Simulation summary

Rh2Pd7 in Fmmm by HISS → theoretical band gap 0.00 eV